{"compound": "aqueous [Y(HO2)(H2O)6]²⁺ ion", "system": "distorted dodecahedral, singlet, ligand bound by 1 O and 1 OH, protonated at coordinated O; ligand, in any protonation state: peroxide", "method": "ωB97M-V/SMD//B3LYP-D4 with no outer waters", "Wiberg bond index between Y and the ligand O atom": 0.52, "Wiberg bond order from Y to the ligand's OH": 0.27, "smallest WBI between Y and a coordinated water molecule": 0.30, "maximum yttrium–water bond order (Wiberg)": 0.31}